Simulation summary

Compound	Functional	Remark	Result	expt.
Cu(111) on ZrO2(001) (tetragonal zirconia structure)	r2SCAN+rVV10	this method failed a lab check: a work of adhesion's change between two substrates	ideal work of separation (W_sep) 0.86 J/m2; Wad (capped at 2γ_metal) 0.86 J/m2; contact angle (CA) 122 degrees	Cu on ZrO2: work of adhesion 0.65 J/m² (liquid metal)
Pm-3m FeRh(110) on Fd-3m MgAl2O4(110)	r2SCAN+rVV10 with HSE06 band edges	this method failed a lab check: a barrier's change between two metals on one substrate	Schottky barrier to the conduction band 3.38 eV; Schottky barrier to the valence band 3.89 eV	-
film of Fm-3m ThP (100) on I-42d ZnSnP2 (100)	r2SCAN+rVV10	this method failed a lab check: work of separation	separation work 1.10 J/m2	-
film of Pmmn Cu3Al (001) on I4_1md NbAs (101)	r2SCAN+rVV10	-	separation work 2.44 J/m2; closest atomic contact across the interface 2.25 Å; contact potential 0.31 eV	-
pseudobrookite-type Ta3N5 (011) with a TiAl (101) overlayer	r2SCAN+rVV10	-	equilibrium interfacial distance d0 1.00 Å	-
Fm-3m TaN(100) on F-43m HfPdSn(100)	r2SCAN+rVV10	this method failed a lab check: work of separation	separation work 2.03 J/m2	-
BaSnO3/SrHfO3 heterojunction on LaInO3(001)	a dielectric-dependent hybrid + spin-orbit coupling	this method failed a lab check: barrier for electrons	ΔEc (SrHfO3 relative to BaSnO3) 3.378 eV	-
Si0.9Ho0.1O1.95 in contact with Si	dielectric-dependent PBE0	a learned potential made the glass; this method failed its lab check; 4f levels left out	theoretical gate dielectric bandgap 8.701 eV	-
scheelite-type CaWO4 (112) with an Ir (111) overlayer	r2SCAN+rVV10	-	equilibrium interfacial distance d0 1.93 Å	-
VNi3 on a ZnS (001) substrate	DFT (r2SCAN)	-	interfacial energy γ 1.22 J/m2	-
I4/mcm CoSn2 (101)/P-1 In4Sn3O12 (01-1) Schottky contact	r2SCAN+rVV10 with HSE06 band edges	this method failed a lab check: a barrier's change between two metals on one substrate	Schottky barrier to the conduction band -0.25 eV; Schottky barrier to the valence band 3.03 eV	-
film of Pm-3m ErMg (111) on P-3m1 CaMg2N2 (0001)	r2SCAN+rVV10	-	closest atomic contact across the interface 2.20 Å; interface dipole potential 1.11 eV	-
Er on an InAlP2 (110) substrate	DFT (r2SCAN)	-	interfacial energy γ -3.97 J/m2	-
film of Pnma PtGe (101) on Pmmn Cu3Sn (021)	r2SCAN+rVV10	-	separation work 2.27 J/m2; closest atomic contact across the interface 2.38 Å; contact potential 0.46 eV	-
film of Pmmn Cu3Sn (001) on P-3m1 SnSe2 (0001)	r2SCAN+rVV10	-	closest atomic contact across the interface 2.58 Å; interface dipole potential -0.68 eV	-
Pa-3 PtP2 (100)/P4_2/nmc ZrO2 (001)	r2SCAN+rVV10 with HSE06 band edges	-	ΔEv (PtP2 relative to ZrO2) 3.66 eV; ΔEc (PtP2 relative to ZrO2) -0.28 eV	-
shcherbinaite-type V2O5 (001) with a Pd (111) overlayer	r2SCAN+rVV10	-	equilibrium interfacial distance d0 1.93 Å	-
Pm-3m MgPd (110)/P2_1/c Ca3WO6 (010) Schottky contact	r2SCAN+rVV10 with HSE06 band edges	this method failed a lab check: a barrier's change between two metals on one substrate	Schottky barrier to the conduction band 0.28 eV; Schottky barrier to the valence band 4.34 eV	-
W3Ti on top of HfSiO4	DFT (r2SCAN)	a learned potential made the glass; this method failed a lab check: effective work function on HfO₂	Φm,eff 4.144 eV	-
rock salt-type TiN (001) with a Zr (0001) overlayer	r2SCAN+rVV10	this method failed its lab check	ideal work of separation (W_sep) 3.29 J/m2; Wad (capped at 2γ_metal) 3.29 J/m2	-
AgTaO3/SrTiO3 heterojunction on SrTiO3(001)	a dielectric-dependent hybrid + spin-orbit coupling	this method failed a lab check: barrier for electrons	ΔEc (SrTiO3 relative to AgTaO3) -0.153 eV	-
crystalline Ta3MoC4 on top of HfO2	DFT (r2SCAN)	a learned potential made the glass	vacuum work function of the separated metal slab 3.733 eV; unrelaxed work of adhesion 1.829 J/m2	-
TiCr2 on an AlGaN2 (0001) substrate	r2SCAN with HSE06 band edges	this method failed its lab check	Schottky barrier to the conduction band 1.08 eV; Schottky barrier to the valence band 3.10 eV	-
Fm-3m Ag(111) on Pm-3m LaAlO3(110)	r2SCAN+rVV10	-	closest atomic contact across the interface 2.24 Å; interface dipole potential 0.75 eV	-